{"compound": "methylated a-SiO₂ slab modeling SiOCH, bearing 2.8 Si-CH₃ groups and 1.4 OH groups per nm²", "system": "reaction Co(CO)3(NO) → Co(CO)2(NO)* + CO at a full inhibitor layer of (dimethylamino)trimethylsilane (bound by SiMe3(NMe2) + H* → SiC3H9* + C2H7N; 0.7 per nm²), 1.45 nm² cell, gas at 10 Pa", "method": "transition-state theory on optB88-vdW//r2SCAN+rVV10", "remark": "not checked against measurements; from a constrained structure, not a true saddle; one patch of a glass that a learned potential made; the slab may have a lower form; with estimated vibrations", "Arrhenius activation energy referenced to the adsorbed state at 250 °C [eV]": 1.36, "log10 of the rate constant from the adsorbed state in s⁻¹ at 250 °C": 0.2, "log10(k_rev/s⁻¹) at 250 °C": 12.1, "log10 of the reaction probability per impingement at T = 250 °C": -10.7}
{"compound": "Ru(0001)-(2×2)-O (0.25 ML, hcp sites)", "system": "reaction O-[C3H9Si]* + Hf(NMe2)4 → O-Hf(NMe2)3* + [C3H9Si]NMe2 (Hf(NMe2)4 = tetrakis(dimethylamido)hafnium) at a full inhibitor layer of (dimethylamino)trimethylsilane (bound by SiMe3(NMe2) → SiC3H9* + C2H6N*; 1.1 per nm²), 1.76 nm² cell, gas at 10 Pa", "method": "transition-state theory on r2SCAN+rVV10", "remark": "not checked against measurements; a higher saddle may lie on the way; an unconfirmed saddle; with estimated vibrations", "Arrhenius activation energy referenced to the adsorbed state at 250 °C [eV]": 0.37, "log10 of the forward prefactor in s⁻¹ at 250 °C, with the adsorbed state as the initial state": 9.7, "log10 of the rate constant from the adsorbed state in s⁻¹ at 250 °C": 6.1, "log10(k_rev/s⁻¹) at 250 °C": -2.5, "log10 of the reaction probability per impingement at T = 250 °C": -4.2}
{"compound": "W (110), bare", "system": "reaction SiH2(NEt2)2 → SiH(NEt2)2* + H* (SiH2(NEt2)2 = bis(diethylamino)silane) at a full inhibitor layer of aniline (bound by aniline → C6H6N* + ½ H2; 2.7 per nm²), less one molecule per cell,, 1.48 nm² cell, gas at 10 Pa", "method": "transition-state theory on optB88-vdW//r2SCAN+rVV10", "remark": "not checked against measurements; an unconfirmed saddle; with estimated vibrations", "Arrhenius activation energy referenced to the adsorbed state at 250 °C [eV]": 0.00, "log10 of the rate constant from the adsorbed state in s⁻¹ at 250 °C": 13.0, "log10(k_rev/s⁻¹) at 250 °C": 12.4, "log10 of the reaction probability per impingement at T = 250 °C": 0.0}
{"compound": "native oxide of Co metal (wurtzite CoO(0001) model, 5.7 bridging OH groups per nm²)", "system": "reaction Ru(EtCp)2 → C14H17Ru* + H* (by C-H scission, and then H2O leaves to the gas; Ru(EtCp)2 = bis(ethylcyclopentadienyl)ruthenium) at a full inhibitor layer of 3-hexyne (bound by hexyne + H* → C6H11*; 2.8 per nm²), 1.40 nm² cell, gas at 10 Pa", "method": "transition-state theory on HSE06-D3(BJ)//r2SCAN+rVV10", "remark": "not checked against measurements; from a constrained structure, not a true saddle; the highest top is that of the by-product's leaving; the true top may be higher; with estimated vibrations", "Arrhenius activation energy referenced to the adsorbed state at 250 °C [eV]": 2.82, "log10 of the rate constant from the adsorbed state in s⁻¹ at 250 °C": -14.0, "log10 of the reaction probability per impingement at T = 250 °C": -27.0}
{"compound": "bare Cu(111)", "system": "reaction [C4H9S]* + TiI4 → I* + [C4H9S]TiI3 at a full inhibitor layer of butanethiol (bound by BuSH → C4H9S* + ½ H2; 6.1 per nm²), 1.48 nm² cell, gas at 10 Pa", "method": "transition-state theory on rev-vdW-DF2//r2SCAN+rVV10", "remark": "not checked against measurements; a higher saddle may lie on the way; an inhibitor lifts off the surface, over an unknown barrier; from a constrained structure, not a true saddle; includes a rearrangement of the surface; the top may be a constrained point on the way into the layer; with estimated vibrations", "Arrhenius activation energy referenced to the adsorbed state at 400 °C [eV]": 2.25, "log10 of the rate constant from the adsorbed state in s⁻¹ at 400 °C": -3.7, "log10(k_rev/s⁻¹) at 400 °C": -2.5, "log10 of the reaction probability per impingement at T = 400 °C": -18.0}
{"compound": "a-HfO₂ (6.7 OH/nm²)", "system": "reaction O-H* + InCp → O-In* + CpH (InCp = (cyclopentadienyl)indium) at a full inhibitor layer of (dimethylamino)trimethylsilane (bound by SiMe3(NMe2) + H* → SiC3H9* + C2H7N; 2.5 per nm²), less one molecule per cell,, 1.19 nm² cell, gas at 10 Pa", "method": "transition-state theory on ωB97M-V//r2SCAN+rVV10", "remark": "not checked against measurements; one patch of a glass that a learned potential made; with estimated vibrations", "Arrhenius activation energy referenced to the adsorbed state at 250 °C [eV]": 0.93, "log10 of the rate constant from the adsorbed state in s⁻¹ at 250 °C": 3.7, "log10(k_rev/s⁻¹) at 250 °C": 5.4, "Arrhenius-form activation energy for release of the gaseous product from the surface at 250 °C [eV]": 0.44, "log10[k_des(product) (s⁻¹)] at 250 °C": 11.8, "log10 of the reaction probability per impingement at T = 250 °C": -5.3}
{"compound": "bare TiN(100) slab", "system": "reaction [C2H3O2]* + Mo(CO)6 → [C2H3O2]Mo(CO)5* + CO at a full inhibitor layer of acetic acid (bound by AcOH → C2H3O2* + ½ H2; 5.6 per nm²), less one molecule per cell,, 1.78 nm² cell, gas at 10 Pa", "method": "transition-state theory on rev-vdW-DF2//r2SCAN+rVV10", "remark": "not checked against measurements; an upper limit; with estimated vibrations", "Arrhenius activation energy referenced to the adsorbed state at 250 °C [eV]": 1.48, "log10 of the rate constant from the adsorbed state in s⁻¹ at 250 °C": -1.2, "log10 of the reaction probability per impingement at T = 250 °C": -14.5}
{"compound": "amorphous WO3 with 4.1 OH per nm² (a model of tungsten's native oxide), carrying the product of O-H* + MoOCl4 → O-MoOCl3* + HCl", "system": "reaction MoOCl3* + H2 → MoHOCl2* + HCl, 1.46 nm² cell, gas at 10 Pa", "method": "transition-state theory on optB88-vdW//r2SCAN+rVV10", "remark": "not checked against measurements; one patch of a glass that a learned potential made; the precursor's own reaction is doubtful; the reference surface relaxed to a lower form", "Arrhenius activation energy referenced to the adsorbed state at 250 °C [eV]": 1.42, "log10 of the rate constant from the adsorbed state in s⁻¹ at 250 °C": -3.4, "log10(k_rev/s⁻¹) at 250 °C": 7.2, "Arrhenius-form activation energy for release of the gaseous product from the surface at 250 °C [eV]": 0.30, "log10[k_des(product) (s⁻¹)] at 250 °C": 11.6, "log10 of the reaction probability per impingement at T = 250 °C": -15.9}
{"compound": "amorphous Al₂O₃ (7.2 OH per nm²) that has undergone O-H* + MoOF₄ → O-MoOF₃* + HF", "system": "reaction MoOF3* + H2 → MoHOF2* + HF, 1.11 nm² cell, gas at 10 Pa", "method": "transition-state theory on optB88-vdW//r2SCAN+rVV10", "remark": "not checked against measurements; a lower path may exist; one patch of a glass that a learned potential made; the slab has a lower form", "Arrhenius activation energy referenced to the adsorbed state at 250 °C [eV]": 1.37, "log10 of the rate constant from the adsorbed state in s⁻¹ at 250 °C": -2.5, "log10(k_rev/s⁻¹) at 250 °C": 10.9, "log10 of the reaction probability per impingement at T = 250 °C": -15.6}
{"compound": "bare cubic TaN(100), distorted", "system": "reaction BuSH → SBu* + H* (by S-H scission, on the surface's metal atoms; BuSH = butanethiol), 1.54 nm² cell, gas at 10 Pa", "method": "transition-state theory on rev-vdW-DF2//r2SCAN+rVV10", "remark": "this method missed its lab check on sticking probabilities; a structure isn't fully relaxed; its electronic state is in doubt; the ideal slab's distortion is peculiar to this cell", "Arrhenius activation energy referenced to the adsorbed state at 250 °C [eV]": 0.04, "log10 of the rate constant from the adsorbed state in s⁻¹ at 250 °C": 12.6, "log10(k_rev/s⁻¹) at 250 °C": 1.1, "log10 of the reaction probability per impingement at T = 250 °C": 0.0}
{"compound": "hydroxylated hexagonal La₂O₃(0001) (10.0 OH/nm²)", "system": "reaction [C4H9S]* + MoCl5 → Cl* + [C4H9S]MoCl4 at a full inhibitor layer of butanethiol (bound by BuSH + OH* → C4H9S* + H2O; 5.8 per nm²), 1.20 nm² cell, gas at 10 Pa", "method": "transition-state theory on r2SCAN+rVV10", "remark": "not checked against measurements; a higher saddle may lie on the way; an unconfirmed saddle; the slab has a lower form; the surface has many forms, and lower ones may exist; with estimated vibrations", "Arrhenius activation energy referenced to the adsorbed state at 400 °C [eV]": 2.78, "log10 of the forward prefactor in s⁻¹ at 400 °C, with the adsorbed state as the initial state": 11.5, "log10 of the rate constant from the adsorbed state in s⁻¹ at 400 °C": -9.4, "log10 of the reaction probability per impingement at T = 400 °C": -23.0}